GW (G0W0 from PBEsol) gives NaCl-type ScSe ((111) biaxial strain, ε = -4.5%) a density of states within about 0.2 eV of the Fermi energy of 0.502 states/eV per atom and a mean Fermi speed of 7.136 10⁵ m/s.